| compound | symmetry | system | functional | energy relative to the unstrained cell [meV/atom] | mean in-plane stress, positive in tension [GPa] |
|---|---|---|---|---|---|
| Co<sub>2</sub>GaGe | No. 225 | (001)-plane biaxial strain: +4.5%, cell clamped out of plane | MACE-MPA-0 (machine-learned potential) | 47.32 | 11.99 |